* AlN (aluminum nitride), nitrogen–nitrogen complex (Nᵢ–Nᵢ), charge -1, C1 symmetry, local vibrational mode: the highest of 3 found about its light atoms, mainly a stretch of N-N: DFT-r2SCAN (remark: the defect has a further local mode, which wasn't calculated) change in harmonic vibrational wavenumber upon ¹⁵N labeling of both ¹⁴N atoms in the defect -41.9 1/cm
* cubic indium oxide, sulfur at the oxygen position (SO), charge +2, C1 symmetry, local vibrational mode: the only one, mainly a stretch of O-S: DFT-r2SCAN (remark: its lab check passed, but had no case like this) isotopic shift of the harmonic frequency on replacing the defect's ³²S with ³⁴S -6.4 1/cm, harmonic isotopic shift on replacing ¹⁶O with ¹⁸O at a site 1.68 Å from the defect's S -28.3 1/cm
* GaN (gallium nitride), gallium–boron complex (Gaᵢ–B(Ga)), charge +1, Cs symmetry, local vibrational mode: the 2nd highest of 2, in a phonon gap: DFT-r2SCAN (remark: its lab check passed, but had no case like this) Δω_harm (¹¹B→¹⁰B at defect B) 5.9 1/cm, harmonic wavenumber shift Δν for ¹⁵N-for-¹⁴N substitution at one nitrogen atom 1.27 Å from the defect's boron -8.2 1/cm
* ordered Hf₀.₅Zr₀.₅O₂ (Pc, #7), scandium–nitrogen complex (ScHf–NO), polar orthorhombic phase, Hf and Zr in alternate (001) planes, charge +3, at a 3-fold site of O, C1 symmetry, local vibrational mode: the highest of 2: DFT-r2SCAN (remark: its lab check passed, but had no case like this) Δω_harm (¹⁴N → ¹⁵N at the defect N) -22.9 1/cm